{"compound": "w-aluminium nitride", "system": "lanthanum incorporated on the aluminum sublattice (LaAl), neutral charge state", "method": "r2SCAN + T-matrix", "remark": "not checked against measurements", "lowest resonance frequency of phonon scattering from scattering phase shifts, sharp and broad resonances alike [THz]": 2.7}
{"compound": "periclase (magnesium monoxide)", "system": "vanadium incorporated on the magnesium sublattice, q = +1, 2 unpaired spins", "method": "r2SCAN + T-matrix", "remark": "not checked against measurements; the defect's scattering is probably a little low; a charged defect's resonance can depend on the cell's size; leaves out scattering by the defect's spin or reorientation", "lowest resonance frequency of phonon scattering from scattering phase shifts, sharp and broad resonances alike [THz]": 13}
{"compound": "diamond cubic elemental silicon", "space_group": "Fd-3m", "system": "carbon interstitial (C(i)), neutral charge state", "method": "HSE06 (partly with r2SCAN force constants) + T-matrix", "remark": "not checked against measurements; rough, as its electronic state depends on the k-points; rough, as an atom is too loosely held to be harmonic", "lowest resonance frequency of phonon scattering from scattering phase shifts, sharp and broad resonances alike [THz]": 2.8}
{"compound": "4H-SiC", "space_group": "P63mc", "system": "F on C's site, 4H polytype, hexagonal (h) C site, charge +1, F relaxed off the site", "method": "r2SCAN + T-matrix", "remark": "not checked against measurements; the defect's scattering is probably a little low; a charged defect's resonance can depend on the cell's size", "lowest resonance frequency of phonon scattering from scattering phase shifts, sharp and broad resonances alike [THz]": 4.0}
{"compound": "zincblende Ge0.5Si0.5", "system": "nickel incorporated on the silicon sublattice (NiSi), ordered model, charge q = 0", "method": "PBEsol (partly with r2SCAN force constants) + T-matrix", "remark": "not checked against measurements; rough, as its electronic state depends on the k-points; the real, disordered material conducts heat much less well; the force constants are rough; sensitive to a small gap between the defect's levels", "lowest resonance frequency of phonon scattering from scattering phase shifts, sharp and broad resonances alike [THz]": 1.0}